DFT results

compound  system  method  remark  result
bare TiN(100)  F atom (in F4W; bonded to W, and to Ti of the surface; one of 4 alike) of the adsorbed product of the step WF5* → WF4* + F* (earlier: WF6 dissociates at its bond to F), coverage 0.86 per nm²  PBEsol ΔSCF on r2SCAN+rVV10 geometries  not checked against measurements; the product may have lower forms  core-level F 1s binding-energy shift (relative to F bonded to W in gaseous WF6, after adding the adsorbate-free surface's work function) -5.27 eV
SiO₂/GaN (polar faces)  added S atom (bonded to 3 Ga at 2.22 to 2.25 Å; 0.4 Å into the GaN from the interface at the N face (000-1) of GaN) at an N dangling bond (backed by three Ga) with S in place of the N (charge 0; 0.4 Å into the GaN from the interface at the N face (000-1) of GaN) in a stack  PBEsol ΔSCF on HSE06 geometries  atoms' shifts narrowly missed their lab check; one small model of the interface  core-level S 2p3/2 binding energy (from the valence band maximum of GaN, calibrated to one measured line) 160.96 eV